DFT results

r2SCAN+D4 predicts that GeSiTe in Cmcm has a density of 4.69 g/cm³ and an energy above competing phases of 54 meV/atom.
DFT-r2SCAN gives Rh8Zn6Te in P4/mmm a density of 10.42 g/cm³, an energy above competing phases of 22 meV/atom, a cohesive energy of 4.02 eV/atom and a states at Fermi level of 0.44 per eV per atom.
DFT-r2SCAN predicts that BaHfSi3S9 in P-6c2 has a density of 3.11 g/cm³, an energy above competing phases of 138 meV/atom and a cohesive energy of 4.64 eV/atom.
DFT-PBEsol predicts that RbMg6(BF4)F12 in C2/m has a density of 2.78 g/cm³ and an energy above competing phases of 33 meV/atom.
In experiments on Sc2Si2O7 (C2/m), the density is 3.39 g/cm³. DFT-r2SCAN gives thortveitite-type scandium disilicate a density of 3.39 g/cm³, an energy above competing phases of -31 meV/atom and a cohesive energy of 6.83 eV/atom.
DFT-r2SCAN gives BeAl2GeO6 in Pnma a density of 4.54 g/cm³ and a cohesive energy of 5.99 eV/atom.
DFT-r2SCAN predicts that NiPt6Ga2 in C2/m has a density of 17.24 g/cm³, an energy above competing phases of 66 meV/atom, a cohesive energy of 5.31 eV/atom and a states at Fermi level of 0.59 per eV per atom.
r2SCAN+rVV10 predicts that Sc4InN5 in R-3m has a density of 5.24 g/cm³, an energy above competing phases of 45 meV/atom and a cohesive energy of 6.14 eV/atom.
r2SCAN+rVV10 predicts that Tl2CdGeTe4 in I-42m has a density of 7.21 g/cm³, an energy above competing phases of -14 meV/atom and a cohesive energy of 2.82 eV/atom.
DFT-r2SCAN gives Ni10Zn8PbBi2 in I4/mmm a density of 9.51 g/cm³, an energy above competing phases of 48 meV/atom, a cohesive energy of 3.27 eV/atom and a states at Fermi level of 0.38 per eV per atom.
r2SCAN+rVV10 predicts that Tl2Sn2Te3 in R-3m has a density of 7.41 g/cm³ and a cohesive energy of 3.03 eV/atom.
DFT-r2SCAN predicts that TaV3O10 in P4 has a density of 4.67 g/cm³, an energy above competing phases of 26 meV/atom and a cohesive energy of 6.23 eV/atom.
DFT-r2SCAN gives Ti20SbS36 in P-3m1 a density of 3.28 g/cm³, an energy above competing phases of 18 meV/atom, a cohesive energy of 5.06 eV/atom and a states at Fermi level of 0.41 per eV per atom.
DFT-r2SCAN gives HoBeSi in P63/mmc a density of 6.51 g/cm³, an energy above competing phases of -55 meV/atom and a states at Fermi level of 0.39 per eV per atom.
DFT-r2SCAN predicts that Ti4Cd3ZnB7 in Cmcm has a density of 6.33 g/cm³, an energy above competing phases of 40 meV/atom, a cohesive energy of 5.22 eV/atom and a states at Fermi level of 0.22 per eV per atom.
DFT-r2SCAN gives VBO4 in I-4 a density of 2.48 g/cm³, an energy above competing phases of 17 meV/atom and a cohesive energy of 6.19 eV/atom.
r2SCAN+rVV10 predicts that RhPt2 in Immm has a density of 18.52 g/cm³, an energy above competing phases of -1 meV/atom, a cohesive energy of 6.05 eV/atom and a states at Fermi level of 1.16 per eV per atom.
DFT-r2SCAN gives Hf2IrZn in Fm-3m a density of 14.46 g/cm³, an energy above competing phases of 118 meV/atom, a cohesive energy of 5.90 eV/atom and a states at Fermi level of 0.90 per eV per atom.
DFT-r2SCAN predicts that SrZr2CN2 in P-3m1 has a density of 6.10 g/cm³, an energy above competing phases of 28 meV/atom, a cohesive energy of 6.42 eV/atom and a states at Fermi level of 0.07 per eV per atom.
DFT-r2SCAN gives Hg10Zn6TcO17(OH) in P1 a density of 8.58 g/cm³, an energy above competing phases of 184 meV/atom, a cohesive energy of 2.82 eV/atom and a states at Fermi level of 0.10 per eV per atom.
Experiment gives TlVO3 (Pbcm) a density of 6.09 g/cm³ (290 K). r2SCAN+U+rVV10 gives TlVO3 (thallium metavanadate) in P2_1/m a density of 6.44 g/cm³ and an energy above competing phases of 12 meV/atom.
DFT-r2SCAN predicts that MgTi4Ni5Pd10 in P4/m has a density of 9.51 g/cm³, an energy above competing phases of 42 meV/atom, a cohesive energy of 4.77 eV/atom and a states at Fermi level of 0.35 per eV per atom.
DFT-r2SCAN gives Ti4PtAuC3 in P2_1/m a density of 9.21 g/cm³, an energy above competing phases of 51 meV/atom, a cohesive energy of 6.49 eV/atom and a states at Fermi level of 0.32 per eV per atom.
DFT-r2SCAN predicts that NaTaWS4 in Pmmn has a density of 6.25 g/cm³, an energy above competing phases of -19 meV/atom and a cohesive energy of 5.32 eV/atom.